Simulation summary

crystal & symmetry & theory & formation energy [eV/atom] \\
\hline
MgMnTiO$_{4}$ & Imma, no. 74 & r²SCAN+U & -2.89 \\
Na$_{5}$Mn$_{4}$O$_{10}$ & P1, no. 1 & r²SCAN+U & -1.90 \\